Computed values

r2SCAN gives NdPt$_{2}$Si$_{2}$ (space group P4/nmm) a G of 57 GPa and an E-modulus of 152 GPa. B3LYP gives Cu$_{8}$Sn$_{3}$TaS$_{12}$ (space group P1) a maximum on-site magnetic moment of 0.32 Bohr magnetons and a saturation magnetisation μ_0M_s of 0.02 T. BEEF-vdW, on RPBE's structures gives the Zr$_{2}$TaSi$_{2}$ (211) surface (space group P4/mbm) an adsorption energy ΔE_H calculated with the BEEF-vdW functional of -1.21 eV. r2SCAN+rVV10 predicts that the neutral silver vacancy (V$_\text{Ag}$) in AgTe$_{2}$ (space group C2/m) has a total magnetic moment change ΔM upon vacancy formation of 0.00 Bohr magnetons.